First-principles data

Rb2SrThS4 (P2/m, No. 10), sulfur vacancy (VS), Wyckoff site 2m, x = 0.26, y = 0, z = 0.7 by r2SCAN+rVV10 with HSE06 band edges (remark: further charges may be stable) → emission width at 300 K (hole capture at charge +1) 0.47 eV